At the HSE06-D3(BJ)//r2SCAN+rVV10 with a ωB97M-V cluster correction level, the etch step (*O)SiF3 + HF(g) + HF(g) → *OH + HF(g) + SiF4(g) (HF breaking the last Si-O back bond, with a second HF as the proton's relay; once the site has reacted with 2 HF) on α-cristobalite SiO$_{2}$(101) surface with 4.9 NH$_{2}$ groups per nm² (simulation cell of 1.63 nm²) (remark: r2SCAN+rVV10 missed its lab check on barriers; a higher saddle may lie on the way; a lower path may exist; the surface is metastable, as it has a lower form) shows a transition state energy E$_{TS}$ referenced to the free reactants of 0.52 eV and an E$_{a}$,rev (from adsorbed products) of 1.40 eV.

At the PBEsol ΔSCF on r2SCAN+rVV10 geometries level, a C atom (in CH3AlCl; bonded to 3 H and Al) of the adsorbed product of the step O-H* + AlMe2Cl → O-AlMeCl* + CH4 on hydroxylated monoclinic HfO2(001), with 7.6 bridging OH per nm² (coverage 0.95 per nm²) (remark: not checked against measurements; the product may have lower forms) shows a C 1s binding energy shift relative to C bonded to 3 H and Al in gas-phase AlMe2Cl of -1.83 eV.